adsorption structure of AlCl3 on bare, non-hydroxylated β-Si3N4(0001), coverage 0.67 per nm², reacted: split into Al (on N) and 3 × Cl (on Si), 3 Al-Cl bonds opened; r²SCAN+rVV10 (remark: not checked against measurements; counts from the monomer, though the vapour can be largely dimers; the surface is metastable, as it has a lower form; other products may be lower); reactive chemisorption energy, gas-phase reference (negative = exothermic): -5.77 eV
Si(001)-(2×1):H, reaction SiHCl(g) + H* → SiH2Cl* (insertion in a surface bond) at a surface Ge atom next to Ge, 2.36 nm² supercell; RPBE//r²SCAN+rVV10 (remark: not checked against measurements; a lower path may exist); surface reaction barrier from the adsorbed reactant, E_act: 0.13 eV; relative energy of the transition state (zero = separated reactants): -0.14 eV; reverse barrier: 1.79 eV
SiCl3N(CH3)2 on the Si/Ti-terminated C54 TiSi2(131) surface (a < b < c setting); rev-vdW-DF2; ZPE change on adsorption: 0.03 eV; Bader charge on the adsorbate (net): -0.10 e; ΔΦ_ads at an area of 1.11 nm² per adsorbate: -0.63 eV; highest harmonic vibrational frequency of the adsorbate: 3031 1/cm
the aqueous cleavage of the Si-Si bond of Si(SiH3)(OH)F-SiH3 (a cluster model of silicon) by OH⁻, 3 further explicit waters, etchant at 1 mol/L, associative path; LC-ωPBE-D3(BJ)/SMD//B3LYP-D4 (remark: this method missed its lab check); Gibbs free energy of association of the separated reactants into the reactant complex at 25 °C: -20.6 kJ mol⁻¹; free energy of activation from the separated reactants to the first transition state at 25 °C (Si–O bond formation with 2 hydrogen transfers): 22.3 kJ mol⁻¹; ΔG of the first intermediate (adduct) vs. separated reactants at 25 °C: -21.9 kJ mol⁻¹; Gibbs energy change from the separated reactants to transition state 2 (Si–Si bond scission) at 25 °C: 10.3 kJ mol⁻¹; Gibbs free energy of the second intermediate (bond cleaved, new group on the central atom) relative to the separated reactants at 25 °C: -7.0 kJ mol⁻¹; free energy of the H-transfer transition state TS3 relative to the isolated reactants at 25 °C: -8.3 kJ mol⁻¹
indium zinc oxide (amorphous, 1 In per 3 Zn), O atom (bonded to 1 In and 3 Zn; 2.94 Å from the defect) at an O vacancy holding one H (charge +1; as H on metal; the missing O was bonded to 2 In and 2 Zn; nearest metals Zn at 1.8 Å, Zn at 2.3 Å, In at 2.5 Å, In at 2.6 Å and Zn at 2.8 Å); r2SCAN meta-GGA (remark: such values missed their lab check; a learned potential made the glass); ¹⁷O quadrupolar coupling constant C_Q: -2.38 MHz; asymmetry ηQ of the quadrupole coupling tensor: 0.77
amorphous Ga2O3, H atom (neighbours Ga at 1.58 Å (which has 3 O); nearest O at 2.54 and 2.59 Å) at an O vacancy holding two H (charge +1; as one H on metal and a hydroxyl; the missing O was bonded to 3 Ga; nearest metals Ga at 2.0 Å, Ga at 2.2 Å, Ga at 2.6 Å, Ga at 2.7 Å and Ga at 2.9 Å); r2SCAN meta-GGA (remark: not checked against measurements; a learned potential made the glass; this form is never the stable one in HSE06); one-third of the trace of the ¹H hyperfine tensor: 21.7 MHz; ¹H A-tensor principal value (smallest by absolute value): 19.7 MHz; ¹H HFCC (intermediate-magnitude principal component): 19.8 MHz; ¹H hyperfine coupling tensor principal component (largest in magnitude): 25.6 MHz
Si(100)-(2×1), with one F on each dimer atom, O atom (bonded to Mo, and to Si of the surface) of intact adsorbed MoO2Cl2, coverage 0.85 per nm²; HSE06 ΔSCF on r²SCAN+rVV10 geometries (remark: not checked against measurements; a bond of the surface opens; less sure, as electrons probably drifted into a level that the hole pulls down); O 1s core-level shift (CLS) from the line of O bound to Mo in gas-phase MoO2Cl2: -1.59 eV
gas-phase ion-pair formation e⁻ + SbCl2(SMe) → SbCl2⁺ + SMe⁻ + e⁻; B2GP-PLYP-D3(BJ)//ωB97X-D3(BJ) (remark: not checked against measurements); thermochemical threshold at 0 K: 9.09 eV
HfO2/SiO2 on Si(110), Hf atom (bonded to 7 O at 2.03 to 2.51 Å; 4.1 Å into the amorphous HfO2 from the SiO2/HfO2 interface nearest the channel's upper face) in a stack; HSE06 hybrid DFT (remark: one small model of the interface); q_IAO(Hf) in the ground state: 1.57 e
Au(111) with 0.9×10¹⁴ cm⁻² Cl adsorbed on the terrace, etch step *AuCl + *Cl → AuCl2(g) (the Au is an adatom, and takes Cl from the terrace), 1.16 nm² supercell; rev-vdW-DF2//r²SCAN+rVV10 (remark: not checked against measurements; its electronic state is in doubt; the open-shell product is less sure); ΔE to the separated products: 1.95 eV; desorption energy of the product molecule: 2.47 eV
a free-standing (100) film of 6 cation layers cut from monoclinic (P21/c) HfO2, at +3% biaxial strain, bare; r²SCAN+rVV10 (remark: not checked against measurements; the k-mesh can miss a band edge); ionisation potential averaged over the two faces: 7.59 eV; electron affinity referenced to the mean vacuum level of the two surfaces: 3.50 eV; calculated energy gap (counting any surface states): 4.10 eV
the reaction CH3C(C)C(C)CH2* + O* → CH2C(C)C(C)CH2* + OH* on Ru(0001); rev-vdW-DF2; C-H bond length in the transition state (breaking bond): 1.44 Å; forming H-O bond distance at the TS: 1.19 Å; imaginary frequency of the transition state (magnitude, rigid slab): 1264 1/cm; q_Bader(ads) at the TS: -1.66 e; ΔE_ZPE‡ for the forward reaction: -0.14 eV
N replacing O near the interface of an amorphous Al2O3 layer on amorphous InGaZnO4, 6.5 Å from interface 1 on the amorphous InGaZnO4 side; HSE06 hybrid DFT (remark: one site in one model; a metastable level; the glass itself may hold the carrier; includes a wider rearrangement of the stack; its depth differs with its charge; this method missed its lab check); Fermi level above the amorphous InGaZnO4 VBM at which charge states +2 and +1 have equal formation energy: 2.58 eV
a-SiO2 with a surface OH coverage of 4.1 per nm², SiHCl3 adsorbed, surface cell area 1.45 nm²; transition-state theory on HSE06-D3(BJ)//r²SCAN+rVV10 (remark: not checked against measurements; one patch of a glass that a learned potential made; the slab has a lower form); molecular desorption activation energy from the local Arrhenius slope at 250 °C: 0.67 eV; log10 k_des (k_des in s⁻¹) for desorption of the intact molecule at 150 °C: 8.0; log10 k_des (k_des in s⁻¹) for desorption of the intact molecule at 250 °C: 9.6; log10 k_des (k_des in s⁻¹) for desorption of the intact molecule at 350 °C: 10.6; log10 k_des (k_des in s⁻¹) for desorption of the intact molecule at 450 °C: 11.3
RP-structured Ca2SnO4, fully relaxed; GGA-PBEsol (remark: not checked against measurements); energy relative to 1 perovskite CaSnO3 + 1 rock-salt CaO: 75.2 meV per formula unit
a C dangling bond (backed by three C, a C on a Si site of the top layer) near the interface of SiO2 on the polar faces of 4H-SiC (model 4), 0.9 Å into the 4H-SiC from interface 1, the Si face, (0001), of 4H-SiC against SiO2, total charge 0, reaction: C-H + HF → C-F + H2; RPBE (remark: one path at one site in one model; an end point may not be fully relaxed; more than one step, with one saddle converged; a lower spin state wasn't relaxed; not checked against measurements); ETS − EIS: 4.09 eV; reverse barrier: 3.09 eV
reaction Al(EtCp)I2* → AlI2* + (EtCp)* on Al/Co-terminated CoAl(110); rev-vdW-DF2 (remark: this method missed its lab check; the program warned about an electronic state; the barrier may be far too high, as the path may not begin at the reactant's lowest pose); Ea,app (from the gas-phase reactant): -2.78 eV
the gas-phase dissociative ionization e⁻ + IrBr4 → IrBr3⁺ + Br + 2 e⁻; ωB97M-V//ωB97X-D3(BJ) (remark: not checked against measurements; a ground state's spin is unsure); thermochemical threshold at 0 K: 10.95 eV
YMgCu4 in F-43m, r2SCAN structure; PBEsol + Boltzmann transport with a constant relaxation time (remark: the same calculation in r2SCAN missed its lab check on Hall coefficients for a constant mean free path); ordinary Hall effect (OHE) coefficient at 295 K (weak field, negative for electrons): -1.62 ×10⁻¹⁰ m³/C
amorphous In-Ga-Zn oxide (In:Ga:Zn = 1:3:6), O atom (bonded to 2 Ga and 1 Zn; 3.38 Å from the defect) at interstitial H (charge -1; as a hydroxyl; nearest metals Zn at 2.4 Å, Zn at 2.5 Å, Ga at 2.8 Å, Ga at 2.9 Å and Zn at 2.9 Å); HSE06 on r²SCAN geometries (remark: such values missed their lab check; a learned potential made the glass; it may ionize in a larger cell; metals trap two of the electrons, and in HSE06 such forms are almost never as stable as charge +1); ¹⁷O quadrupolar coupling constant C_Q: 5.80 MHz
CH2OH(ads) on Al3Ti(110) with Al termination; r²SCAN+rVV10//rev-vdW-DF2 (remark: the same calculation in rev-vdW-DF2 missed its lab check); formation energy taking CH4(g), H2O(g) and H2(g) as reference states: 1.05 eV
O vacancy with added 2 H near the interface of HfO2 on Si(001), 0.3 Å into the amorphous HfO2 from interface 1, the upper (001) face of Si against HfO2; TASK (remark: one site in one model; one charge is only metastable; the passivant doesn't stay bonded at the defect; its depth differs with its charge; the same calculation in HSE06 missed its lab check); (+4/+3) charge transition level above the Si VBM: -0.18 eV; (+4/+2) charge transition level above the Si VBM: -0.50 eV; (+3/+2) charge transition level above the Si VBM: -0.83 eV; (+2/+1) charge transition level above the Si VBM: 2.19 eV
gaseous Y(iPr-fmd)⁺, doublet, cation of: (N,N'-diisopropylformamidinato)yttrium; ωB97X-D3(BJ); stockholder (Hirshfeld) charge on Y: 0.87 e; Hirshfeld charge on the N,N'-diisopropylformamidinato ligand: 0.13 e; Hirshfeld spin density on Y: 0.95; Hirshfeld spin population on the N,N'-diisopropylformamidinato ligand: 0.05
gas-phase negative ion formation via e⁻ + SnH2(CO) → SnH(CO)⁻ + H; ωB97M-V//ωB97X-D3(BJ) (remark: not checked against measurements); thermochemical threshold at 0 K: 1.45 eV
In-Ga-Zn oxide (amorphous, 3:1:2 metal atomic ratio), O atom (neighbours Zn at 2.00 Å (which has 4 O), In at 2.13 Å (5 O), In at 2.14 Å (6 O); H at 2.27 Å; 2.27 Å from the defect) at interstitial H (charge 0; as H on metal; nearest metals Zn at 1.9 Å, In at 2.1 Å, In at 2.4 Å, Zn at 2.8 Å and In at 3.3 Å); r2SCAN meta-GGA (remark: a learned potential made the glass; the structure isn't a minimum in HSE06; this form is never the stable one in HSE06); s contribution to the local spin moment in the PAW sphere: 0.005 electrons; p-projected spin density integrated over the atomic PAW sphere: 0.149 electrons
a-InGaZnO4 obtained at a quenching rate of 270 K ps⁻¹, O atom (bonded to 1 In, 1 Ga and 2 Zn; 2.82 Å from the defect) at an O vacancy holding two H (charge +2; as one H on metal and a hydroxyl; the missing O was bonded to 2 In and 2 Zn; nearest metals Zn at 1.7 Å, Zn at 1.9 Å, In at 2.9 Å, In at 3.4 Å and Ga at 3.5 Å); r2SCAN meta-GGA (remark: not checked against measurements; a learned potential made the glass; includes a lasting rearrangement of the glass; without the cell's charged background, about 0.2 eV higher per unit of positive charge; with the core hole its sign may differ); initial-state O 1s core-level binding energy shift relative to the O average in the defect-free film: 0.48 eV; O 1s binding energy shift in the initial-state approximation, relative to the same atom without the defect: 0.43 eV
the reactant complex of the gas-phase ligand exchange Rh(CH2CHCH2)(CO)2 + BH3 → RhH(CO)2 + BH2CH2CHCH2, singlet; ωB97M-V//ωB97X-D3(BJ) (remark: not checked against measurements); enthalpy minus the summed enthalpies of the isolated reactants, all at 298 K: -46.1 kJ mol⁻¹
Mo in Im-3m, migration of a lattice Mo atom into a neighboring V_Mo site, jump distance 2.73 Å, fractional displacement (0.5, 0.5, 0.5); r²SCAN + a wind-force scattering model (remark: this method missed its lab check; its sign is often wrong in transition metals); K (= Z*w·ρ, j ∥ jump direction, negative along the electron flow): 66 uOhm cm
the gas-phase dissociation RhCl(PF3)2⁻ → RhCl(PF3) + PF3⁻; ωB97M-V//ωB97X-D3(BJ) (remark: not checked against measurements; a ground state's spin is unsure); E_diss at 0 K: 4.80 eV
H2O on GaN(0001) with 75% of top Ga sites capped by NH2 and 25% by NH3, molecular adsorption, coverage 0.95 nm⁻²; r²SCAN+rVV10 (remark: the slab has an unscreened polarization field); surface deformation energy: 0.08 eV; distortion energy of the adsorbate, E_dist,ads: 0.02 eV; adsorbate-surface interaction energy E_int at the adsorbed geometry: -0.47 eV; change in nonlocal dispersion energy on adsorption: -0.08 eV; ZPE change on adsorption: 0.07 eV; highest harmonic wavenumber of the adsorbate: 3858 1/cm
tetragonal (P42/nmc) ZrO2 with Gd on 6.25% of the cation sites and compensating vacancies on 1.56% of the O sites, clamped to the polar phase's (111) plane at 0% biaxial strain, in its own lowest orientation, one quasi-random Zr30Gd2O63 cell; GGA-PBEsol (remark: not checked against measurements); pseudocubic lattice parameter, shortest axis: 5.087 Å; middle pseudocubic lattice parameter: 5.100 Å; largest pseudocubic lattice parameter: 5.186 Å
AlV2C in P63/mmc, neutral aluminum vacancy defect (Va(Al)), referenced to elemental Al; RPBE on rescaled r²SCAN geometries (remark: not checked against measurements); defect formation energy: 2.72 eV